a mean-field microkinetic model on rev-vdW-DF2 (worse than guessing on published processes) gives ruthenium thermal ALD on the Ru(0001) surface by alternating RuF5 and HCHO pulses (doses: 10 Pa for 2 s then 100 Pa for 10 s, with 5 s purges) (remark: this model missed its lab check; the film may be impure; by-products leave only because the model's crowding weakens their binding; the window has gaps; near this end, the outcome rests on a by-product's vapour pressure, which is very unsure; near this end, growth may be false, as it's under a layer whose volatility is assumed) a lowest deposition temperature within the ALD window, scanned from 50 to 400 °C of 100 °C.
a mean-field microkinetic model on r2SCAN+rVV10//rev-vdW-DF2 (worse than guessing on published processes) gives thermal ALD of rhodium on Rh(111) with [RhCl(PF3)2]2 as the precursor and H2O2 as the co-reactant (doses: 10 Pa for 2 s then 100 Pa for 10 s, with 5 s purges) (remark: this model missed its lab check; the slab's lower magnetic state isn't used; near this end, the cycles swing, perhaps falsely, and their mean is taken; near this end, growth may be false, as it's under a layer whose volatility is assumed) a lowest deposition temperature within the ALD window, scanned from 50 to 400 °C of 150 °C.
a mean-field microkinetic model on RPBE//rev-vdW-DF2 (worse than guessing on published processes) gives Mo(110) surface under thermal ALD of Mo with MoF6, NH3 and H2 supplied in turn (doses: 10 Pa for 2 s then 100 Pa for 10 s then 100 Pa for 10 s, with 5 s purges) (remark: this model missed its lab check) a lowest deposition temperature within the ALD window, scanned from 50 to 400 °C of 225 °C and a top of the ALD temperature window over a 50 to 400 °C sweep of 400 °C.
a mean-field microkinetic model on optB88-vdW//rev-vdW-DF2 (worse than guessing on published processes) predicts that RhSi thermal ALD with sequential [RhCl(PF3)2]2 and SiH4 pulses on Si-terminated RhSi(011) (MnP-type cell with b < a < c) (doses: 10 Pa for 2 s then 100 Pa for 10 s, with 5 s purges) (remark: this model missed its lab check; growth from the precursor alone may be false; some by-products' volatility is assumed; saturation is unsure, as dense layers rebuild the surface; a dose's limit may be the assumed depth at some temperatures) has a lowest deposition temperature within the ALD window, scanned from 50 to 400 °C of 325 °C and a top of the ALD temperature window over a 50 to 400 °C sweep of 325 °C.